Computed values

## kesterite Cu₂BeSnSe₄
r2SCAN meta-GGA results
ab-plane effective electron mass: 0.13 m₀
electron effective mass along the c axis: 0.15 m₀

## triclinic Cl8 Cs1 Li2 Os1 (space group P1̄, #2)
r2SCAN+rVV10 results
electron effective mass at 2° from the c axis: 14 m₀